r²SCAN+D4 run on CdI2-type HfTe2 finished: net moment = 0.0 μB per atom
r2SCAN run on CuN3Th2 (Immm) finished: net moment = 0.0 μB per atom
r2SCAN run on Hf2N2Te (P-3m1) finished: density = 10.41 g/cm³, cohesive energy = 6.54 eV/atom, states at Fermi level = 0.10 per eV per atom
r2SCAN run on B2Be (P6/mmm) finished: volume = 7 Å³ per atom
r2SCAN run on H6Hf2Y (I4/mmm) finished: density = 8.77 g/cm³, energy above competing phases = 3 meV/atom, cohesive energy = 4.05 eV/atom, states at Fermi level = 0.16 per eV per atom
G0W0@r²SCAN (with r²SCAN's spin-orbit coupling added) run on BiSBr (C2/m) finished: calculated least direct gap by G0W0 with spin-orbit coupling = 2.33 eV, calculated excess of the least direct gap over the band gap by G0W0 with spin-orbit coupling = 0.35 eV
r²SCAN+rVV10 run on AgCs6Pb8 (R-3) finished: net moment = 0.0 μB per atom
r²SCAN+rVV10 run on BCSc (P-6m2) finished: density = 4.22 g/cm³, cohesive energy = 6.78 eV/atom, states at Fermi level = 0.093 per eV per atom